hydrogen-containing amorphous carbon (36 at.% H, cell formula C₉₆H₅₄), reaction C=C + NH3 → C(NH2)-CH of one molecule with one C=C bond, at one 1.35 Å bond picked for a low transition state and for a low product, with the attacked C bonded to 1 H and 2 C, and the double bond's other C to 1 H and 2 C at angles of 118° and 126° to the bond, in the product by r²SCAN+rVV10 (remark: the glass is a bond-switching model) → net Bader charge of the carbon atom under attack 0.41 e, q_Bader of the double bond's other C 0.01 e, Bader charge on the N atom of the molecule -1.15 e, net atomic charge of the transferred H from Bader analysis -0.02 e